Calculated properties

LAK on r²SCAN+rVV10 geometries gives HfS2 (P-3m1) with Nb replacing 2.08% of the Hf atoms, i.e. 3.1×10²⁰ Nb atoms per cm³ (bulk layered crystal, periodic array of neutral dopants, at the undoped r2SCAN+rVV10 lattice, site symmetry 2/m, no spin-orbit coupling) (remark: not checked against measurements; another form is close in energy, and other methods may prefer it) a mean energy of the minority-spin Nb d level in the conduction band (above the valence band edge) of 1.66 eV, a bottom of the minority-spin Nb d level in the conduction band (above the valence band edge) of 1.50 eV, a top of the minority-spin Nb d level in the conduction band (above the valence band edge) of 1.74 eV, a filling of the minority-spin Nb d level in the conduction band of 0.0 % and a share on Nb of the minority-spin Nb d level in the conduction band of 41 %.